Computed values

HSE06 gives rhombohedral LaAsO$_{3}$ (space group #160) a calculated band gap of 5.3 eV.